{"compound": "vacant O site with 2 N occupying 2 adjacent O sites, near the amorphous Al2O3/amorphous InGaZnO4 interface", "system": "6.4 Å into the amorphous InGaZnO4 from interface 1", "method": "TASK", "remark": "one site in one model; the glass itself may hold the carrier; includes a wider rearrangement of the stack; an unsure charge correction; the same calculation in HSE06 missed its lab check", "defect level (+3/0) above EV of a-InGaZnO4 [eV]": 0.53}
{"compound": "Ni5Al3", "space_group": "Cmmm, orthorhombic", "system": "0.2 at.% excess Ni, with the a axis shorter than b", "method": "r²SCAN + dilute-defect thermodynamics", "remark": "this method missed its lab check on diffusion in compounds", "Ea^eff (V_Ni, a axis, 300 °C), formation + migration [eV]": 2.67, "Q_eff (E_f + Em) for diffusion via Ni interstitials, ∥ a, 300 °C [eV]": 4.20}
{"compound": "InGaZnO4", "space_group": "P2/m, monoclinic", "system": "nearest-neighbor Hf_In–O_i pair, Ga and Zn ordered in rows, charge 0, spin 1/2, on the In site with 6 O at a mean 2.19 Å, about Cs symmetry, nucleus: Ga with 5 O at 1.87 to 2.16 Å, 4.45 Å from the atom with the most spin, mean of 2 alike", "method": "HSE06 hybrid DFT", "remark": "this charge is never the stable one", "CQ(⁶⁹Ga) [MHz]": 10.9, "EFG asymmetry (Vxx − Vyy)/Vzz": 0.14, "atomic spin population (Voronoi partitioning) [electrons]": 0.000}
{"compound": "amorphous Al2O3 surface with an OH density of 7.2 nm⁻²", "system": "reaction O-H* + GaCl3 → O-GaCl2* + HCl, 1.11 nm² cell, gas at 10 Pa", "method": "transition-state theory on optB88-vdW//r²SCAN+rVV10", "remark": "r2SCAN+rVV10 missed its lab check on sticking probabilities; one patch of a glass that a learned potential made; other bonds change too; the saddle covers only part of the step; the slab has a lower form; with estimated vibrations", "log10 of the reverse rate constant in s⁻¹ at 250 °C": 9.8, "log10 of the reaction probability at 250 °C": -0.1}
{"compound": "Ca/Zr co-substituted wurtzite AlN with cation-site fractions of 16.7% Ca and 16.7% Zr", "system": "stress-free, one quasi-random Al32Ca8Zr8N48 cell", "method": "r²SCAN+rVV10", "ε11^S (static, ⊥ c)": 10.23, "εzz (static, z ∥ c) at constant strain": 13.37}
{"compound": "clean W(110)", "system": "reaction Ru(tmm)(CO)3 → C7H5O3Ru* + H* (by C-H scission; Ru(tmm)(CO)3 = tricarbonyl(trimethylenemethane)ruthenium) at a full inhibitor layer of aniline (bound by aniline → C6H6N* + ½ H2; 2.0 per nm²), 1.48 nm² cell, gas at 10 Pa", "method": "transition-state theory on optB88-vdW//r²SCAN+rVV10", "remark": "not checked against measurements; with estimated vibrations", "Arrhenius activation energy of the surface reaction starting from the adsorbed state at 250 °C [eV]": 3.45, "log10 k_fwd (k_fwd in s⁻¹, adsorbed reactant) at 250 °C": -20.1, "log10 of the reaction probability at 250 °C": 0.0}
{"compound": "the gas-phase dissociative ionization e⁻ + SiMe2(iBu) → SiMe2⁺ + iBu + 2 e⁻", "method": "ωB97M-V//ωB97X-D3(BJ)", "remark": "not checked against measurements", "0 K thermochemical threshold energy [eV]": 10.19}
{"compound": "lone Cu adatom on an Co-doped Cu(100) surface (1/4 of top-layer sites substituted)", "method": "RPBE", "remark": "the same calculation in r2SCAN+rVV10 missed its lab check on metal adatoms; the added element's arrangement is assumed", "adatom binding energy relative to the free atom (negative = bound) [eV]": -2.583}
{"compound": "Ir(C2H4)2Cp adsorbed on Ir(111)", "method": "detailed balance with unit sticking on rev-vdW-DF2", "remark": "this method missed its lab check on binding energies", "log10(k_des/s⁻¹) at 200 °C": 7.5, "log10(k_des/s⁻¹) at 300 °C": 9.4, "log10(k_des/s⁻¹) at 400 °C": 10.7}
{"compound": "Ti substituting for Cu at the (211) twin boundary in θ-CuAl2", "system": "1.36 solute atoms per nm²", "method": "r²SCAN + Landauer transport", "remark": "this method missed its lab check on pure metals' clean boundaries; may include another fault beside the boundary; a lower, rearranged form isn't counted; may not be converged", "ΔRA relative to the clean boundary [fΩ m²]": 0.14, "RA product [fΩ m²]": 1.05, "R̄ [%]": 50.1, "specific Landauer conductance (per unit area) [×10¹⁵ S/m²]": 0.4750}
{"compound": "the gas-phase addition MoO2F2 + CH3OH → MoO(CH3O)(OH)F2", "method": "transition-state theory with Eckart tunneling on ωB97M-V//ωB97X-D3(BJ)", "remark": "not checked against measurements; may be far slower at low pressure", "log₁₀ reaction probability per collision (100 °C, high-pressure limit)": -11.4, "log₁₀ reaction probability per collision (200 °C, high-pressure limit)": -10.2, "log₁₀ reaction probability per collision (300 °C, high-pressure limit)": -9.4, "log₁₀ reaction probability per collision (400 °C, high-pressure limit)": -8.8}
{"compound": "gas-phase ion-pair process e⁻ + Te(OH)2 → Te(OH)⁺ + OH⁻ + e⁻", "method": "ωB97M-V//ωB97X-D3(BJ)", "remark": "not checked against measurements", "0 K thermochemical threshold energy [eV]": 9.72}
{"compound": "Y3Pd2Si3", "space_group": "Cmcm", "system": "r2SCAN structure, axes a < b < c", "method": "HSE06 + Boltzmann transport with a constant mean free path", "remark": "the same calculation in r2SCAN missed its lab check; so anisotropic that a polycrystal's value can lie far from the mean", "295 K ordinary Hall coeff. (low field, B along a, − for electrons, + for holes) [×10⁻¹⁰ m³/C]": -3.26, "ordinary RH at 295 K (H ∥ b, low-field limit, negative if electron-like) [×10⁻¹⁰ m³/C]": 12.1, "ordinary Hall coefficient R0 in the low-field limit (T = 295 K, H ∥ c, negative for electrons) [×10⁻¹⁰ m³/C]": 8.23, "ordinary Hall effect (OHE) coefficient averaged over orientations at 295 K (weak field, negative for electrons) [×10⁻¹⁰ m³/C]": 5.70}
{"compound": "amorphous-phase In2O3", "system": "O atom (bonded to 3 In; 2.98 Å from the defect) at an O vacancy holding one H (charge -1; as H on metal; the missing O was bonded to 3 In; nearest metals In at 1.8 Å, In at 1.9 Å, In at 2.2 Å, In at 3.5 Å and In at 3.5 Å)", "method": "LAK on r²SCAN geometries", "remark": "such values missed their lab check; a learned potential made the glass; it may ionize in a larger cell; metals trap two of the electrons, and in HSE06 such forms are almost never as stable as charge +1", "¹⁷O C_Q [MHz]": 5.00}
{"compound": "β-Ga2O3 (C2/m) with Ta on 8.33% of the Ga sites (3.2×10²¹ cm⁻³)", "system": "periodic array of neutral dopants, site beside 6 O, at the undoped r2SCAN lattice, no spin-orbit coupling", "method": "HSE06 on r²SCAN geometries", "remark": "not checked against measurements; dopant states pin the Fermi level, so the carrier count is an estimate", "EF relative to the CB edge [eV]": 1.489}
{"compound": "PtTe2", "space_group": "P-3m1", "system": "r2SCAN structure", "method": "HSE06 hybrid DFT", "remark": "without dispersion, so weakly bound layers or chains may lie too far apart", "(ρ₀λ)_a, constant mean free path [×10⁻¹⁶ Ω m²]": 28.4, "resistivity–mean free path product for transport along c, constant-λ approximation [×10⁻¹⁶ Ω m²]": 24.8, "product of bulk resistivity and electron mean free path ρ0λ (constant λ, conductivity averaged over directions) [×10⁻¹⁶ Ω m²]": 27.1}
{"compound": "near-interfacial V_O in an amorphous HfO2/Al2O3 bilayer, both layers amorphous", "system": "5.5 Å into the amorphous HfO2 from interface 1, total charge 0, reaction: the O vacancy + H2 → 2 H on its cations", "method": "r2SCAN meta-GGA", "remark": "one path at one site in one model; may include a change elsewhere in the stack; only H's modes are counted, with one too many at the saddle; not checked against measurements", "forward-barrier shift from zero-point motion with hydrogen [eV]": -0.091, "change in forward barrier height due to zero-point energy, deuterated [eV]": -0.065, "ΔZPE of the reverse barrier with hydrogen [eV]": -0.046, "zero-point vibrational energy correction to the reverse activation barrier, deuterium isotope [eV]": -0.033, "ΔZPE of reaction for H [eV]": -0.045, "ZPE correction to ΔE_rxn with D in place of H [eV]": -0.032}
{"compound": "amorphous Si3N4 with surface densities of 4.3 NH2 and 4.3 NH per nm²", "system": "reaction [C6H5S]* + MoCl5 → Cl* + [C6H5S]MoCl4 at a full inhibitor layer of benzenethiol (bound by PhSH + NH2* → C6H5S* + NH3; 3.4 per nm²), 1.16 nm² cell, gas at 10 Pa", "method": "transition-state theory on optB88-vdW//r²SCAN+rVV10", "remark": "not checked against measurements; from a constrained structure, not a true saddle; its edge-sharing tetrahedra may be unusually reactive; one patch of a glass that a learned potential made; the slab has a lower form; with estimated vibrations", "Arrhenius activation energy of the surface reaction starting from the adsorbed state at 400 °C [eV]": 1.21, "log10 k_fwd (k_fwd in s⁻¹, adsorbed reactant) at 400 °C": 1.6, "log10 of the reverse rate constant in s⁻¹ at 400 °C": -0.7, "log10 of the reaction probability at 400 °C": -10.4}
{"compound": "clean (100)-oriented TiN surface", "system": "reaction HfCp2Cl2 → C10H9Cl2Hf* + H* (by C-H scission, with the H going to the surface's N; HfCp2Cl2 = dichlorobis(cyclopentadienyl)hafnium), 1.16 nm² cell", "method": "optB88-vdW//r²SCAN+rVV10", "remark": "not checked against measurements", "reaction energy with the products still adsorbed, referenced to the separated reactants [eV]": -0.65}
{"compound": "Sn at the coincidence interface of Cu(111) with Ti-terminated TiN(111)", "system": "substituting on the most compressed Cu site, one solute atom per 0.66 nm², matched at 4:3 surface cells, rotated by 30°, TiN strained by -2.4% and -2.4%", "method": "r2SCAN meta-GGA", "remark": "not checked against measurements; an idealized interface, with no sites tried inside the TiN", "impurity segregation energy with respect to the substitutional position in bulk Cu (negative = attractive) [eV]": -0.02}
{"compound": "Si", "space_group": "Fd-3m", "system": "recoiling Si atom, bonded to 4 Si, 144-atom cell at 0 K, kicked along [0.72 1 0.27], 24° from pointing at a bonded neighbour, on a line that passes 1.0 Å from the Si atom 2.1 Å ahead", "method": "r²SCAN molecular dynamics", "peak kinetic energy of any non-PKA atom (18.8 eV recoil) [eV]": 7.9, "peak kinetic energy of any non-PKA atom (20.6 eV recoil) [eV]": 8.5}
{"compound": "HfO2(001) (monoclinic, aminated, 3.8 bridging NH2 + 3.8 bridging OH per nm²)", "system": "C atom (in C2H3O2; bonded to 2 O and C) of reacted acetic acid (split into C2H3O2 (on Hf) and H (on N)), coverage 0.95 per nm²", "method": "r²SCAN+rVV10", "remark": "the surface is metastable, as it has a lower form; other products may be lower", "shortest C–O bond length [angstrom]": 1.22, "maximum C–O bond length [angstrom]": 1.33, "carbon–carbon bond length [angstrom]": 1.50, "perpendicular height above the outermost heavy atom of the adsorbate-free substrate [angstrom]": 1.3}
{"compound": "a bilayer of MoSSe (Se-Mo-S from the bottom) on WSe2 in AbA CbC stacking", "system": "sites lettered from the bottom, anions in capitals, strained to a common lattice", "method": "DFT-LDA", "remark": "not checked against measurements", "energy of the valence band top measured from the vacuum level above [eV]": -6.067, "CBM vs. vacuum (top surface) [eV]": -4.701}
{"compound": "[CF3CH2OH]⁻ (loose complex) → H⁻ + CF3CHOH in the gas phase", "system": "parent molecule: 2,2,2-trifluoroethanol", "method": "ωB97M-V//ωB97X-D3(BJ)", "remark": "not checked against measurements; the ion is at best metastable", "dissociation energy at 0 K [eV]": 2.96}